Computed values

According to HSE06 hybrid DFT, CaWO₄ (space group #13) ((100)-plane biaxial strain: -1.6%) has a calculated minimum direct energy gap of 5.192 eV.

At the DD-RSH-CAM level, In2Al3N5 (space group R3m) (-1% biaxial strain in the (0001) plane) shows a calculated minimum direct energy gap of 2.480 eV.